Calculated properties

Within PBEsol, Si substituting for Sn in Ca4ZnSn2 (R-3m) (1 in 8) is found to have a calculated energy gap between occupied and unoccupied states of 0.000 eV.
the (110) antifluorite lithium sulphide surface (Fm-3m) (16.0 Å thick) was studied in r²SCAN, where its ionization potential (IP) equals 5.67 eV.
Within HSE06, Co substituting for Cr (next to 8 Cr) in V3Cr5 (Im-3m) (1 in 20) is found to have a substitutional energy of 0.15 eV.
Sb4 Te3 (R-3m) was studied in r²SCAN, where its lattice constant a equals 4.315 Å and its c-axis lattice parameter equals 43.42 Å. Experiment gives it a = 4.26, c = 41.55 Å (laitakarite type).
Pt2NiPdAu2Ga2 (P4mm) was studied in PBEsol, where its calculated electronic band gap equals 0.00 eV.
A sheet of Hf3 S10 Ti2 (C2/m) (1-layer-thick film) was studied in r²SCAN+D3(BJ), where its E<sub>f</sub> equals -1.68 eV atom⁻¹.
Within r²SCAN+rVV10, a sheet of Al2 Ga1 Te3 (C2/m) (2-layer) is found to have an ionization potential (IP) of 5.18 eV.
the (010) Mo1 Si1 Ta1 surface (Ima2) (12.0 Å thick) was studied in r²SCAN, where its density of states within about 0.2 eV of the Fermi energy equals 0.736 states/eV per atom.
Within HSE06, the (10-11) AlB2-type vanadium diboride surface (P6/mmm) (11.7 Å thick) is found to have a workfunction of 4.50 eV. Experimentally, VB2 (P6/mmm) has a work function of 3.88 eV (probably effective work function, type uncertain, thermionic emission).
Within TM, the (001) N4 Ti4 V1 surface (I4/m) (4.2 Å thick) (remark: doubtful: it includes the strain energy of another functional's geometry) is found to have a γ<sub>surf</sub> of 1.90 J/m^2.
the (110) Nb1 Zn5 Zr4 surface (P4/mmm) (4.8 Å thick) was studied in PET-MAD-S 1.6 (machine-learned potential), where its γ<sub>surf</sub> equals 1.83 J/m^2.
Within optB86b-vdW, vanadium tetraphosphide (C2/m) (remark: doubtful: it includes the strain energy of another functional's geometry) is found to have an E<sub>f</sub> of -0.37 eV atom⁻¹.
A neutral Se vacancy (site 5 of 5) in TaPt2SSe5 (P3m1) (36-atom cell) was studied in mBEEF, where its density of states within about 0.4 eV of the Fermi energy equals 0.289 states/eV per atom.
A neutral vacancy on the Si sublattice in As2 Nb5 Si1 (C2/c) (32 atoms per supercell, pure elements as reference) was studied in rev-vdW-DF2 (remark: doubtful: it includes the strain energy of another functional's geometry), where its E<sub>form</sub> equals 2.75 eV.
Within PBEsol, the (010) Al6 Cu5 Ni1 surface (Cmmm) (6.2 Å thick) is found to have a calculated electronic band gap of 0.00 eV.
the (001) Cs1 I3 Zn1 surface (C2/m) (12.3 Å thick) was studied in MS2, where its ionization potential (IP) equals 6.03 eV.
Si-site Cu (site 1 of 2) in silicon dioxide (C2/c) (substitution level 1/12) was studied in HSE06, where its lattice constant a equals 13.98 Å, its length of lattice vector b equals 5.065 Å, its c-axis lattice parameter equals 8.864 Å, its average distance from the impurity site to the 4 nearest atoms equals 1.792 Å and its ΔV<sub>atom</sub>/V<sub>atom</sub> equals 1.883 %.
Within B1WC, a neutral vacancy on the Te sublattice (next to 1 Pt and 2 Sn) in Pt1 S6 Sn3 Te2 (Cm) (24 atoms per supercell) is found to have a calculated largest energy gap near the Fermi level of 0.820 eV and a calculated energy gap between occupied and unoccupied states of 0.820 eV.
Within r²SCAN, the (110) surface of Co2PtPd (P4/mmm) (9.3 Å film) is found to have a net magnetic moment μ of 1.22 μB/atom.
Fe1 Pt1 Sc2 (P4/mmm) was studied in PET-OMat-S (machine-learned potential), where its elastic constant C<sub>44</sub> equals 50.22 GPa, its Poisson's ratio (Hill) equals 0.326, its longitudinal acoustic velocity (polycrystalline average) equals 4.697 km s⁻¹, its isotropic aggregate V<sub>S</sub> equals 2.386 km s⁻¹ and its θ<sub>D</sub> from elastic constants equals 312.9 K.
Within r²SCAN+SOC, Hf substituting for Y in YNi5B2 (Immm) (1 in 4) is found to have a substitutional energy of 0.03 eV.
Cs4 O4 Rh1 (C2/m) was studied in LDA, where its highest spin moment of any atom equals 1.494 Bohr magnetons.
Within PBEsol, Cr1 N3 Ti1 Zr1 (I4mm) is found to have a wavenumber of the lowest-lying optical phonon at the Brillouin zone centre (negative if imaginary) of 161.1 1/cm.
Within r²SCAN, the (11-20) surface of Pb2SnSeTe2 (P3m1) (8.9 Å film) is found to have a calculated electronic band gap of 1.09 eV.
Within PBEsol, YAl (Pm-3m) is found to have a density of states within about 0.4 eV of the Fermi energy of 0.402 states/eV per atom.
Within HISS, a (010) film of As1 Ga2 P1 (thickness ≈ 14 Å, indexed as {11-20} in the underlying hexagonal cell, N substituted for the outermost As) is found to have an ionization potential (IP) of 4.98 eV.
Sb substituting for B in zinc-blende BP (F-43m) (1 in 27) was studied in r²SCAN, where its substitutional energy equals 6.83 eV.
Ta-site Nb in Mo1 P4 Ta2 W1 (P-6m2) (substitution level 1/8) was studied in HISS, where its density of states within about 0.4 eV of the Fermi energy equals 0.340 states/eV per atom.
A neutral C vacancy (site 1 of 3) in ZrTi7C4 (Pm) (36-atom cell) was studied in HISS, where its density of states within about 0.4 eV of the Fermi energy equals 0.494 states/eV per atom.
Within HSE06, the (100) Mo1 Si2 Ta2 surface (P4/mbm) (13.1 Å thick) (remark: doubtful: it includes the strain energy of another functional's geometry) is found to have a γ<sub>surf</sub> of 2.60 J/m^2.
Within PBEsol, the (110) Cu1 Mo1 Ti2 surface (P4/mmm) (4.5 Å thick) is found to have a γ<sub>surf</sub> of 2.17 J/m^2.
the (100) Si1 Ti5 surface (Cmmm) (7.8 Å thick) was studied in r²SCAN, where its density of states within about 0.2 eV of the Fermi energy equals 1.192 states/eV per atom.